Calculated properties

The Ca$_\text{Mo}$ defect in molybdenite (molybdenum disulphide) (space group P6$_{3}$/mmc) (under the most favourable growth conditions for the dopant, Δμ_Ca = -4.95 eV and Δμ_Mo = -2.97 eV relative to the elemental phases) was studied in r²SCAN+rVV10 with HSE06 band edges (remark: the defect may not keep this charge in a larger cell; an unsure finite-size correction; not checked against measurements), where its charge-state -4 formation energy (E$_{F}$ at the VB maximum) equals 9.37 eV.
Within r2SCAN, a near-interface Si dangling bond with three Si back-bonds at SiO$_{2}$/Si(001) in model 3 (0.8 Å into the Si from interface 2, total charge 0, reaction: Si• + H2 → Si-H + H) (remark: one path at one site in one model; a doubtful saddle; no saddle lies above both ends; the same calculation in HSE06 missed its lab check) is found to have a forward energy barrier of 1.09 eV.
Within HSE06 ΔSCF on r²SCAN+rVV10 geometries, an O atom (bonded to H and O, and to Zn of the surface; donating an H bond to O) of intact adsorbed H2O2 on bare a-InGaZnO$_{4}$ (surface coverage 0.86 nm⁻²) (remark: not checked against measurements; one small patch, and a learned potential made the glass; at best metastable, as a reacted form is lower; less sure, as electrons probably drifted into a level that the hole pulls down) is found to have a ΔE$_{B}$(O 1s) relative to gas-phase H$_{2}$O$_{2}$ (O bonded to H and O) of -1.30 eV.
A C atom (in C2H8N, which has no bond to the surface; bonded to 3 H and N; one of 2 alike) of reacted HNMe2 (turned into C2H8N (with H from the slab, with no bond to the surface)) on O-terminated TiN(111) (1 ML of O on the sites of the next N layer, with H on one third of the O atoms) (surface coverage 1.08 nm⁻²) was studied in r²SCAN+rVV10 (remark: an idealized termination; other products may be lower), where its bond length d(C-H) equals 1.09 Å, its bond length d(C-N) equals 1.47 Å and its height z (z = 0 at the top heavy atom of the adsorbate-free surface) equals 2.8 Å.
Within transition-state theory on r²SCAN+rVV10, the reaction AlHMe2 → AlHMe* + Me* (AlHMe2 = hydridodimethylaluminium) on clean copper (111) surface (0.88 nm² supercell, gas pressure 10 Pa) (remark: this method missed its lab check on sticking probabilities; the product can fall back, so it assumes a further step that takes 1 s; with estimated vibrations) is found to have a log10(r$_{net}$ / s⁻¹) per site at 150 °C, competing reactions neglected of -2.0, a log10(r$_{net}$ / s⁻¹) per site at 250 °C, competing reactions neglected of -1.6, a log10(r$_{net}$ / s⁻¹) per site at 350 °C, competing reactions neglected of -1.3 and a log10(r$_{net}$ / s⁻¹) per site at 450 °C, competing reactions neglected of -1.7.
Within r2SCAN, an In atom (bonded to 6 O; 3.68 Å from the defect) at interstitial H (charge -1; as H on metal; nearest metals Zn at 1.7 Å, Ga at 1.9 Å, Ga at 2.5 Å, Ga at 2.8 Å and Zn at 3.1 Å) in amorphous In-Ga-Zn oxide (In:Ga:Zn = 1:2:1) (remark: such values missed their lab check, which had only other elements; a learned potential made the glass; usually not the lowest form at this charge; includes a lasting rearrangement of the glass) is found to have a nuclear quadrupole interaction constant C_Q(¹¹⁵In) of 179 MHz and a η (EFG) of 0.78.
Within r2SCAN, an O atom (bonded to 1 In, 1 Ga and 2 Zn; 3.93 Å from the defect) at interstitial H (charge +1; as a hydroxyl; nearest metals Zn at 2.3 Å, Zn at 2.6 Å, In at 2.6 Å, In at 2.6 Å and Ga at 2.8 Å) in In-Ga-Zn oxide (amorphous, 5:1:3 metal atomic ratio) (remark: such values missed their lab check; a learned potential made the glass) is found to have an electric quadrupole coupling constant C_Q of the O-17 nucleus of -2.58 MHz and a η (EFG) of 0.45.
Within a mean-field microkinetic model on r²SCAN+rVV10//rev-vdW-DF2 (worse than guessing on published processes), the Rh(C2H4)2Cp/O$_{3}$/H$_{2}$ thermal ALD process for Rh on Rh(211) (doses: 10 Pa for 2 s then 100 Pa for 10 s then 100 Pa for 10 s, with 5 s purges) (remark: this model missed its lab check; every site acts as a step edge in the model; the precursor already loosens a ligand as it lands; the model has no sink for the precursor's carbon, so any that stays limits growth; saturation is unsure, as dense layers rebuild the surface; the slab's lower magnetic state isn't used; no growth of Rh; that may be false, as this functional puts deposition too far uphill) is found to have a net per-cycle Rh growth at 100 °C of 0.00 atoms/nm².
An O atom (bonded to 2 In and 2 Ga; 3.33 Å from the defect) at interstitial H (charge -1; as H on metal; nearest metals In at 1.8 Å, Zn at 1.9 Å, Ga at 2.7 Å, In at 2.9 Å and In at 3.3 Å) in amorphous In-Ga-Zn oxide (In:Ga:Zn = 3:1:1) was studied in HSE06 on r²SCAN geometries (remark: such values missed their lab check; a learned potential made the glass; usually not the lowest form at this charge; the sign means little, as η is near 1), where its electric quadrupole coupling constant C_Q of the O-17 nucleus equals -1.61 MHz.
Within PBE0-D3(BJ)/SMD//B3LYP-D4, aqueous-phase Ge–H scission of Ge(OH)$_{3}$-H by the OH⁻ ion (1 M etchant, 3 more waters treated explicitly, associative channel) (remark: this method missed its lab check; the change with temperature is unreliable; ωB97M-V's barriers for Ge and SiGe are far above those from measured etch rates) is found to have a log₁₀(k$_{TST}$/s⁻¹) per bond (80 °C, [etchant] = 1 M) of -1.5.
Within r²SCAN+rVV10, gallium-doped Hf$_{0.5}$Zr$_{0.5}$O$_{2}$, monoclinic P21/c polymorph, 6.25% cation-site substitution, 1.56% of O sites vacant as compensation (lattice-matched to the polar phase's (001) plane under 0% biaxial strain, own minimum-energy orientation, cation disorder from a single Hf$_{15}$Zr$_{15}$Ga$_{2}$O$_{63}$ SQS) is found to have an effective coordination number of oxygen of 3.4 and a mean O bond length of 2.120 Å.
interstitial O in amorphous In-Ga oxide (In:Ga = 1:5) (at a site where it rests at charge 0 as a peroxide ion, with O bonded to Ga at 1.89 Å, In at 2.19 Å, and O bonded to Ga at 1.92 Å, Ga at 1.99 Å) was studied in DD-PBE0 (remark: a learned potential made the glass; not checked against measurements, and a related check on crystals missed; one site in one model), where its (−2/0) charge transition level below the CBM equals 1.93 eV and its (−2/0) charge transition level above the VBM equals 2.41 eV.
Within r²SCAN+rVV10, the etch step (*O)2Si(OH)2 + HI(g) → (*O)2SiI(OH) + H2O(g) (HI replacing OH) on OH-terminated α-quartz SiO$_{2}$(0001) (9.7 geminal silanols/nm²) (1.44 nm^2 surface supercell) (remark: this method missed its lab check on barriers; a higher saddle may lie on the way; the saddle covers only a later part of the step; the saddle covers only part of the step) is found to have a reverse barrier from the adsorbed products of 0.72 eV.
A hydroxyl's O at interstitial H (charge +1) in In-Ga-Zn oxide (amorphous, 1:1:4 metal atomic ratio) was studied in LAK with a full core hole on r²SCAN geometries (remark: such values missed their lab check; a learned potential made the glass; some sites include a lasting rearrangement of the glass), where its mean O K-edge absorption centroid energy of the 4 O atoms bonded to 1 In and 2 Zn (window 528–548 eV, broadening 1 eV, energy scale calibrated to the measured peak of ZnO) equals 539.49 eV, its site-averaged O K-edge XANES centroid for O coordinated by 3 Zn (3 sites, range 528–548 eV, broadening 1 eV, aligned to the experimental ZnO peak) equals 539.43 eV, its site-averaged O K-edge onset shift ΔE$_{onset}$ (15 sites, relative to the same atom in the defect-free cell) equals 1.86 eV, its defect-induced shift of the O K-edge XAS onset for the same atom (lowest of 15 sites) equals 1.25 eV, its defect-induced shift of the O K-edge XAS onset for the same atom (highest of 15 sites) equals 2.50 eV and its site-to-site variation in the shift of the oxygen K-edge onset (1σ, 15 sites) equals 0.31 eV.
The H$_\text{i}$–O$_\text{i}$ center in zinc-blende Si$_{0.5}$Ge$_{0.5}$ (space group F-43m) (an ordered alloy, charge 0, spin 1/2, about Cs symmetry, nucleus: Ge with 4 Si at 2.40 Å, 3.85 Å from the atom with the most spin) was studied in DD-PBE0 on HSE06 geometries (remark: this charge is never the stable one; the isotropic part lacks core polarization), where its ⁷³Ge Fermi contact hyperfine interaction equals -19.8 MHz and its anisotropic ⁷³Ge hyperfine coupling constant b (A∥ = a + 2b) equals -2.47 MHz.
Within rev-vdW-DF2//r²SCAN+rVV10, the reaction In(hfac)3* → In vacancy + In(hfac)3(g) at a top In atom (originally bonded to 6 F) on (01-12) facet of InF$_{3}$ (1.17 nm^2 surface supercell) (remark: not checked against measurements; a state may be metastable; crowded by its periodic images) is found to have an energy change on desorption of the etch product of 1.95 eV.
Within HISS, Ni on Si's site in diamond cubic Si (space group Fd-3m) (net spin 0 μB at charge 0 and 1 μB at charge -1) (remark: the spin is unsure; such values missed their lab check) is found to have a Franck–Condon shift d$_{FC}$ in charge state 0, from the geometry of charge state -1 of 0.21 eV, a Huang–Rhys factor in charge state 0, starting from the geometry of charge state -1 of 11, a ħω_eff, charge state q = 0, along the 0/-1 configuration coordinate of 18 meV, a Franck–Condon shift d$_{FC}$ in charge state -1, from the geometry of charge state 0 of 0.24 eV, a Huang–Rhys factor in charge state -1, starting from the geometry of charge state 0 of 14 and a ħω_eff, charge state q = -1, along the 0/-1 configuration coordinate of 17 meV.
A surface O atom (bonded to 3 In; 0.5 Å below the surface's top heavy atom; one of 6 alike) of uncovered (111) face of In$_{2}$O$_{3}$ in its bixbyite form was studied in r²SCAN ΔSCF on r²SCAN+rVV10 geometries, where its O 1s CEBE (vs. vacuum, calibrated to one measured line) equals 534.94 eV, its ΔBE(O 1s) vs. the substrate peak equals 0.00 eV, its O 1s core-level shift excluding final-state screening, relative to the same line of the substrate equals -0.09 eV and its core-hole screening contribution to the O 1s BE shift relative to the substrate signal equals 0.09 eV.
The Bi$_\text{Si}$ defect in beta-silicon nitride (lowest-energy configuration for each charge state) was studied in DD-r²SCAN (remark: not checked against measurements), where its V$_{rel}$ (q = +1, E$_{F}$ = VBM) equals 13.1 Å³, its ΔV$_{rel}$ (q = +1, E$_{F}$ = E$_{C}$) equals 15.4 Å³, its gradient of formation energy against tensile biaxial strain, (001) plane, charge +1, p-type limit (E$_{F}$ at VBM) equals -339 meV/%, its dE_f/dε for uniaxial stress ∥ [100] (ε > 0 in tension, q = +1, E$_{F}$ = E$_{VBM}$, min. over orientations) equals -115 meV/% and its formation energy change per unit tensile strain under [100] uniaxial stress, highest value over orientations, q = +1, E$_{F}$ at the valence band maximum equals -85 meV/%.
Within rev-vdW-DF2, the band of the antisymmetric C-H stretch of CH3 bonded to N (2 modes per cell) at the reacting site after the step Ge-H* + SiMe3(NMe2) → Ge-NMe2* + SiHMe3 on Ge(100)-(2×1):H with one H bonded to each Ge of every dimer (supercell cross-section 1.3 nm²) (remark: the product may have lower forms) is found to have a mean harmonic wavenumber weighted by IR intensity of 2980 cm-1.
Within optB88-vdW//r²SCAN+rVV10, the reaction HfCp(NMe2)3 → C11H22HfN3* + H* (by C-H scission; HfCp(NMe2)3 = (cyclopentadienyl)tris(dimethylamido)hafnium) at a full inhibitor layer of ethanol (bound by EtOH → C2H5O* + ½ H2; 5.7 per nm²) on clean ruthenium (0001) surface (simulation cell cross-section 1.57 nm²) (remark: not checked against measurements; a product has no bond to the surface, and might desorb; the inhibitors move aside, over an unknown barrier) is found to have a reaction energy to the adsorbed products, relative to the separated reactants of 0.71 eV.
the reaction BBB* → B2* + B* on Ni/Si-terminated NiSi(111) was studied in harmonic transition-state theory on rev-vdW-DF2 (remark: this method missed its lab check on barriers; the surface itself rearranges; the saddle has no imaginary mode on a rigid slab; the barrier may be too low, as DFT didn't follow the whole path), where its log10 k$_{f}$(200 °C) in s⁻¹ equals 4.6, its log10 k$_{f}$(300 °C) in s⁻¹ equals 6.1 and its log10 k$_{f}$(400 °C) in s⁻¹ equals 7.1.
Within r²SCAN+rVV10, one CO molecule in BPSG (Si$_{28}$B$_{6}$P$_{4}$O$_{75}$ model, Si:B:P = 14:3:2) (at one cell's bottleneck, in a ring of 5 Si, 1 B, 1 P and 7 O atoms, centred 2.26 Å from the nearest atom of the undisturbed glass, closest contact C to B 2.58 Å) (remark: not checked against measurements; the glass is a bond-switching model) is found to have a permeation barrier (highest point on the lowest-barrier path through the glass, relative to the free gas) of 0.61 eV, a diffusion activation energy E$_{D}$ (maximum along the most favourable pathway through the glass, measured from the most stable site) of 0.89 eV and a change in the permeation barrier due to zero-point motion of 0.05 eV.
Within HSE06, wurtzite ZnO with 8.33% Na and 8.33% In on the cation sublattice (unstressed, disorder represented by a single Zn$_{40}$Na$_{4}$In$_{4}$O$_{48}$ quasirandom cell) (remark: not checked against measurements) is found to have a thickness coupling coefficient kt² of 9.1 %.
Within rev-vdW-DF2, Ti(C$_{6}$H$_{6}$)$_{2}$ on Si-precovered (17.6 nm⁻²), Si-terminated C54-TiSi$_{2}$(111) (cell cross-section 1.82 nm^2) (remark: the layer is metastable) is found to have a net charge of the adsorbed species by Bader analysis of 0.51 e, a change in surface work function after adsorption of -1.27 eV and a maximum harmonic vibrational wavenumber of the adsorbate of 3127 cm-1.
gaseous SiMe3(vinyl) (name: vinyltrimethylsilane) was studied in ωB97M-V//ωB97X-D3(BJ), where its E(cation, optimized) − E(cation, neutral geometry) equals -0.54 eV.
The Mo$_\text{Al}$ defect in L12 scandium trialuminide was studied in PBEsol (remark: not checked against measurements), where its lowest principal value of the force dipole tensor (positive when it dilates the crystal) equals -0.2 eV, its second-largest principal component of the elastic dipole tensor (positive if the defect expands the lattice) equals -0.2 eV and its largest principal value of the elastic dipole tensor (positive for lattice expansion) equals 4.0 eV.
MoFCl⁻ formation by electron attachment to gas-phase MoF$_{2}$Cl with loss of a neutral fluorine atom was studied in r²SCAN-D4//ωB97X-D3(BJ) (remark: not checked against measurements), where its reaction threshold energy from thermochemistry at 0 K equals 3.52 eV.
A vacancy of Ga next to interstitial H in zinc-blende GaAs (space group F-43m) (charge -1, spin 1/2, about Cs symmetry, nucleus: As with 4 Ga at 2.45 to 2.47 Å, 4.14 Å from the atom with the most spin, mean of 2 alike) was studied in DD-PBE0 on HSE06 geometries (remark: probably depends on the cell's size), where its net spin within the atom's Voronoi cell equals 0.025 electrons.
Within PBEsol on r²SCAN geometries, Ag_Zr at the (0001) I2 stacking fault in zirconium (space group P6$_{3}$/mmc) (remark: not checked against measurements) is found to have an E$_{seg}$ at the site nearest the fault plane, negative for binding of 0.005 eV and an E$_{seg}$ at the most stable site near the fault, negative for binding of -0.114 eV.
gaseous CoH(CH3O)(CO)2(NO) was studied in ωB97M-V//ωB97X-D3(BJ) (remark: spin-contaminated; a species has a lower, rearranged form), where its ground-state spin multiplicity equals 1.
the surface dissociation step HCHO* + * → CH$_{2}$* + O* on Al/Ni-terminated NiAl(110) was studied in optB88-vdW//rev-vdW-DF2 (remark: the same calculation in rev-vdW-DF2 missed its lab check), where its reaction barrier measured from the adsorbed reactant equals 0.65 eV and its E$_{TS}$ − E(gas-phase reactant) equals -0.61 eV.